At the DFT (r2SCAN) level, Eu3NbO6 in No. 14 shows a depth of the other spin channel's band edge below the valence band maximum of 3.01 eV and an opposite-spin CBM relative to the overall CBM of 1.00 eV.